Calculated properties

Q: What does HISS give for trigonal Sr3SSe2 (P-3m1, no. 164) (+1% uniaxial strain along [1-100])?
A: The mean atomic volume is 29.6 Å³ per atom.

Task: estimate the DFT-PBEsol result for tetragonal CaPdAlSi2 (I-4m2, no. 119) (+3.6% biaxial strain in the (100) plane).
Answer: mean atomic volume 18.0 Å³ per atom

Task: estimate the DFT-PBEsol result for HfNb2WN4 (Pmm2).
Answer: mean atomic volume 10.5 Å³ per atom

Q: What does SevenNet-l3i5 (machine-learned potential) give for rhombohedral Be3MgSeTe3 (R3m, no. 160)?
A: The mean atomic volume is 23.9 Å³ per atom.

Q: What does Stillinger-Weber (force field) give for rhombohedral HgCd5S4Te2 (R3, no. 146)?
A: The mean atomic volume is 27.6 Å³ per atom.

Q: What does SevenNet-l3i5 (machine-learned potential) give for orthorhombic ordered Mg0.5Zn1.5Pt (Cmmm, no. 65)?
A: The mean atomic volume is 16.6 Å³ per atom.

Q: What does PET-OMAD-S (machine-learned potential) give for rhombohedral ordered AlP0.8Sb0.2 (R3m, no. 160)?
A: The mean atomic volume is 21.9 Å³ per atom.

Task: estimate the PBEsol0 result for rhombohedral CuInAl3GaO8 (R3m, no. 160).
Answer: mean atomic volume 9.9 Å³ per atom

Task: estimate the Stillinger-Weber (force field) result for orthorhombic ordered Hg0.5Zn0.5S (Pna2_1, no. 33).
Answer: mean atomic volume 22.3 Å³ per atom

Q: What does DFT-r2SCAN give for tetragonal TaW2Ru2 (I4/mmm, no. 139)?
A: The mean atomic volume is 15.7 Å³ per atom.

Q: What does DFT-HSE06 give for antiperovskite Mg3NAs (at 2.5 GPa)?
A: The mean atomic volume is 14.4 Å³ per atom.

Q: What does DFT-HSE06 give for monoclinic Pb2GeSiSe8 (C2/m, no. 12)?
A: The mean atomic volume is 25.6 Å³ per atom.